Calculated properties

PET-MAD-S 1.6 (machine-learned potential) gives orthorhombic SiSn in No. 51 (under biaxial strain of -1.6% in the (001) plane) a lowest optical phonon at the zone centre (negative if imaginary) of 75.31 cm⁻¹.
DFT (PBEsol) predicts that orthorhombic Ti2N2O in No. 36 has a lowest optical phonon at the zone centre (negative if imaginary) of 106.8 cm⁻¹, a mean electronic relative permittivity of 6.026 and a long-wavelength refractive index (mean over directions) of 2.455.
PET-OMat-S (machine-learned potential) gives monoclinic HfNbV2O8 in No. 12 a lowest optical phonon at the zone centre (negative if imaginary) of -934.5 cm⁻¹.
PET-OMat-S (machine-learned potential) gives tetragonal SrFeNO2 in No. 123 a lowest optical phonon at the zone centre (negative if imaginary) of 123.9 cm⁻¹.
PET-OMat-S (machine-learned potential) gives rhombohedral PtAl7 in No. 166 a lowest optical phonon at the zone centre (negative if imaginary) of 39.34 cm⁻¹.
GFN1-xTB (tight binding) predicts that zinc blende indium monophosphide (uniaxial strain ∥ [001]: +2.4%, transverse dimensions constant) has a lowest optical phonon at the zone centre (negative if imaginary) of 319.0 cm⁻¹.
DFT (PBE) gives hexagonal ZrB2 (zirconium boride) in No. 191 (fixed AlB2 cell) a lowest optical phonon at the zone centre (negative if imaginary) of 569.5 cm⁻¹.
DFT (PBEsol) gives rhombohedral LaAgO2 in No. 166 a lowest optical phonon at the zone centre (negative if imaginary) of 86.84 cm⁻¹, a mean electronic relative permittivity of 4.923, a long-wavelength refractive index (mean over directions) of 2.219 and a birefringence (extraordinary less ordinary index) of -0.079.
GFN1-xTB (tight binding) gives trigonal GaAlAs2 in No. 156 (under biaxial strain of +2% in the (0001) plane) a lowest optical phonon at the zone centre (negative if imaginary) of 45.93 cm⁻¹.
Measurements on BP (zincblende, F-43m) find an electronic permittivity of 8.6. DFT (PBE) gives BP in R-3m a lowest optical phonon at the zone centre (negative if imaginary) of 202.3 cm⁻¹ and a mean electronic relative permittivity of 9.821.
MACE-MPA-0 (machine-learned potential) gives InCrO3 in Pna21 a lowest optical phonon at the zone centre (negative if imaginary) of 84.65 cm⁻¹.
DFT (PBE) predicts that trigonal La2YScO6 in No. 156 has a lowest optical phonon at the zone centre (negative if imaginary) of 59.77 cm⁻¹, a mean electronic relative permittivity of 4.788, a long-wavelength refractive index (mean over directions) of 2.188 and a birefringence (extraordinary less ordinary index) of -0.056.